| crystal | symmetry | system | method | remark | result |
|---|---|---|---|---|---|
| ruthenium monoaluminide (RuAl) | Pm3̄m | vacancy-mediated migration of gold, on Ru's site, paired with a vacancy of Ru, rich limits set by the pure elements or spontaneous vacancies, ignoring other compounds | DFT-r2SCAN | this method missed its lab check; an upper bound; diffusion in real samples may be far faster | activation energy of diffusion with equilibrium vacancies, Ru-rich 3.95 eV; activation energy of diffusion with equilibrium vacancies, Al-rich 2.52 eV |
| titanium(IV) carbide (TiC) | Fm3̄m | vacancy-mediated migration of cobalt, on Ti's site, paired with a vacancy of Ti, rich limits set by the pure elements or spontaneous vacancies, ignoring other compounds | optB86b-vdW on r2SCAN geometries | the same calculation in r2SCAN missed its lab check; an upper bound; a lower path may be missing; diffusion in real samples may be far faster | activation energy of diffusion with equilibrium vacancies, Ti-rich 9.76 eV; activation energy of diffusion with equilibrium vacancies, C-rich 8.90 eV |
| tungsten hemicarbide (W₂C) | P3̄1m | vacancy-mediated migration of nickel, on W's site, paired with a vacancy of W, rich limits set by the pure elements or spontaneous vacancies, ignoring other compounds | PBEsol on r2SCAN geometries | the same calculation in r2SCAN missed its lab check; diffusion in real samples may be far faster | activation energy of diffusion with equilibrium vacancies, W-rich 4.41 eV; activation energy of diffusion with equilibrium vacancies, C-rich 4.31 eV |
| cobalt disilicide (CoSi₂) | Fm3̄m | vacancy-mediated migration of titanium, on Co's site, paired with a vacancy of Co, rich limits set by the pure elements or spontaneous vacancies, ignoring other compounds | RPBE on r2SCAN geometries | the same calculation in r2SCAN missed its lab check; an upper bound; diffusion in real samples may be far faster | activation energy of diffusion with equilibrium vacancies, Co-rich 3.17 eV; activation energy of diffusion with equilibrium vacancies, Si-rich 1.93 eV |
| titanium disilicide (TiSi₂) | Fddd | vacancy-mediated migration of germanium, on Si's site, paired with a vacancy of Si, axes a < b < c, rich limits set by the pure elements or spontaneous vacancies, ignoring other compounds | RPBE on r2SCAN geometries | the same calculation in r2SCAN missed its lab check; diffusion in real samples may be far faster | activation energy of diffusion with equilibrium vacancies, Ti-rich 2.00 eV; activation energy of diffusion with equilibrium vacancies, Si-rich 2.77 eV |
| osmium (Os) | P6₃/mmc | vacancy-mediated migration of copper, on Os's site, paired with a vacancy of Os | PBEsol on r2SCAN geometries | the same calculation in r2SCAN missed its lab check on differences between solutes | intrinsic diffusion activation energy (equilibrium vacancies) 6.04 eV; Ea for diffusion at constant cv 2.56 eV |
| hafnium(III) nitride (HfN) | Fm3̄m | vacancy-mediated migration of silver, on N's site, paired with a vacancy of N, rich limits set by the pure elements or spontaneous vacancies, ignoring other compounds | RPBE on r2SCAN geometries | the same calculation in r2SCAN missed its lab check; diffusion in real samples may be far faster | activation energy of diffusion with equilibrium vacancies, Hf-rich 2.83 eV; activation energy of diffusion with equilibrium vacancies, N-rich 3.59 eV |
| zirconium(III) nitride (ZrN) | Fm3̄m | vacancy-mediated migration of silicon, on Zr's site, paired with a vacancy of Zr, rich limits set by the pure elements or spontaneous vacancies, ignoring other compounds | DFT-r2SCAN | this method missed its lab check; diffusion in real samples may be far faster | activation energy of diffusion with equilibrium vacancies, Zr-rich 5.50 eV; activation energy of diffusion with equilibrium vacancies, N-rich 3.28 eV |
| NbN | P-6m2 | W migration by the vacancy mechanism, on Nb's site, paired with a vacancy of Nb, rich limits set by the pure elements or spontaneous vacancies, ignoring other compounds | RPBE on r2SCAN geometries | the same calculation in r2SCAN missed its lab check; diffusion in real samples may be far faster | activation energy of diffusion with equilibrium vacancies, Nb-rich 6.08 eV; activation energy of diffusion with equilibrium vacancies, N-rich 4.17 eV |
| wolfram (W) | Im3̄m | vacancy-mediated migration of silver, on W's site, paired with a vacancy of W | optB86b-vdW on r2SCAN geometries | the same calculation in r2SCAN missed its lab check on differences between solutes | intrinsic diffusion activation energy (equilibrium vacancies) 4.48 eV; Ea for diffusion at constant cv 1.20 eV |
| tungsten silicide (WSi₂) | I4/mmm | vacancy-mediated migration of silver, on Si's site, paired with a vacancy of Si, rich limits set by the pure elements or spontaneous vacancies, ignoring other compounds | PBEsol on r2SCAN geometries | the same calculation in r2SCAN missed its lab check; may not be converged with the cell's size; diffusion in real samples may be far faster | activation energy of diffusion with equilibrium vacancies, W-rich 2.52 eV; activation energy of diffusion with equilibrium vacancies, Si-rich 3.19 eV |
| dititanium nitride (Ti₂N) | P4₂/mnm | vacancy-mediated migration of silicon, on Ti's site, paired with a vacancy of Ti, rich limits set by the pure elements or spontaneous vacancies, ignoring other compounds | PBEsol on r2SCAN geometries | the same calculation in r2SCAN missed its lab check; diffusion in real samples may be far faster | activation energy of diffusion with equilibrium vacancies, Ti-rich 5.86 eV; activation energy of diffusion with equilibrium vacancies, N-rich 3.65 eV |
| Ti₂CN | I4₁/amd | migration of the Co_Ti–V_Ti pair, an ordered alloy | RPBE on r2SCAN geometries | the same calculation in r2SCAN missed its lab check; diffusion in real samples may be far faster | diffusion activation energy at the equilibrium vacancy concentration, bulk Ti reference 8.40 eV |
| scandium trialuminide (Al₃Sc) | Pm3̄m | vacancy-mediated migration of titanium, on Al's site, paired with a vacancy of Al, rich limits set by the pure elements or spontaneous vacancies, ignoring other compounds | DFT-r2SCAN | this method missed its lab check; an upper bound; diffusion in real samples may be far faster | activation energy of diffusion with equilibrium vacancies, Al-rich 2.69 eV; activation energy of diffusion with equilibrium vacancies, Sc-rich 2.03 eV |
| tantalum disilicide (TaSi₂) | P6₂22 | vacancy-mediated migration of molybdenum, on Ta's site, paired with a vacancy of Ta, rich limits set by the pure elements or spontaneous vacancies, ignoring other compounds | PBEsol on r2SCAN geometries | the same calculation in r2SCAN missed its lab check; an upper bound; a lower path may be missing; diffusion in real samples may be far faster | activation energy of diffusion with equilibrium vacancies, Ta-rich 8.86 eV; activation energy of diffusion with equilibrium vacancies, Si-rich 7.11 eV |
| moly disilicide (MoSi₂) | I4/mmm | vacancy-mediated migration of tungsten, on Mo's site, paired with a vacancy of Mo, rich limits set by the pure elements or spontaneous vacancies, ignoring other compounds | optB86b-vdW on r2SCAN geometries | the same calculation in r2SCAN missed its lab check; may not be converged with the cell's size; a structure wasn't relaxed in its final electronic state; diffusion in real samples may be far faster | activation energy of diffusion with equilibrium vacancies, Mo-rich 9.90 eV; activation energy of diffusion with equilibrium vacancies, Si-rich 8.53 eV |